First-principles data

| crystal | space group | system | functional | remark | result |
|---|---|---|---|---|---|
| Ti2Pt2NiCuZn2 | P-4m2 | - | DFT (PBEsol) | - | density of states within about 0.2 eV of the Fermi level 0.747 states/eV per atom; shear modulus (Hill average) 30.97 GPa; Young's modulus (Hill average) 88.01 GPa; elastic constant C11 270.6 GPa; elastic constant C12 100.4 GPa; elastic constant C13 183.2 GPa |
| HfIn3N4 | Pm-3m | +0.8% biaxial strain in the (110) plane | DFT (LDA) | - | density of states within about 0.2 eV of the Fermi level 0.265 states/eV per atom |
| TaAg | P4/mmm | - | AM05 | - | density of states within about 0.2 eV of the Fermi level 0.911 states/eV per atom; mean Fermi velocity 5.576 10⁵ m/s |
| AgCuPS4 | I-4 | -4.5% biaxial strain in the (001) plane, other dimensions held | hybrid DFT (HSE06) | - | density of states within about 0.2 eV of the Fermi level 0.513 states/eV per atom; energy relative to the unstrained cell 26.22 meV/atom; mean in-plane stress, positive in tension -4.513 GPa |
| Y2PtAu | P4/mmm | on the lattice of Ca2PtAu | DFT (PBEsol) | doubtful | density of states within about 0.2 eV of the Fermi level 0.729 states/eV per atom; mean Fermi velocity 5.215 10⁵ m/s |
| In3Li | Pm-3m | on the lattice of In3Ga | TM | doubtful: the k-mesh, or the interpolation on it, may be too coarse | density of states within about 0.2 eV of the Fermi level 0.441 states/eV per atom; mean Fermi velocity 10.80 10⁵ m/s |
| CoPt2Ni | P2/m | -1.2% biaxial strain in the (001) plane | LAK | - | density of states within about 0.2 eV of the Fermi level 0.416 states/eV per atom; mean Fermi velocity 5.835 10⁵ m/s; spin polarisation near the Fermi level -29.51 %; largest spin moment on one atom 2.143 μB |
| FeAl2Si | P63/mmc | - | WC | - | density of states within about 0.2 eV of the Fermi level 0.362 states/eV per atom |
| MgTiAg4 | Cmmm | - | r²SCAN+SOC | - | density of states within about 0.2 eV of the Fermi level 0.438 states/eV per atom |
| Al4AsO3 | I4/mmm | - | HISS | - | density of states within about 0.2 eV of the Fermi level 0.227 states/eV per atom |
| AgCu | P63/mmc | on the lattice of SnCu | DFT (LDA) | - | density of states within about 0.2 eV of the Fermi level 0.289 states/eV per atom; mean Fermi velocity 8.188 10⁵ m/s |
| Al2Y | I4/mmm | - | DFT (r2SCAN) | - | density of states within about 0.2 eV of the Fermi level 0.695 states/eV per atom |
| 1T-NbTe2 | P-3m1 | -1.5% uniaxial strain along [1-100], other dimensions held | SCAN | - | density of states within about 0.2 eV of the Fermi level 0.630 states/eV per atom; mean Fermi velocity 4.630 10⁵ m/s |
| TaRuCo | P63/mmc | at 3 GPa | DFT (LDA) | - | density of states within about 0.2 eV of the Fermi level 0.654 states/eV per atom |
| Zr2CO | P4/mmm | - | r²SCAN-L | - | density of states within about 0.2 eV of the Fermi level 0.378 states/eV per atom; mean Fermi velocity 7.176 10⁵ m/s |
| Pd3B2 | R-3c | - | PBEsol+SOC | - | density of states within about 0.2 eV of the Fermi level 0.170 states/eV per atom |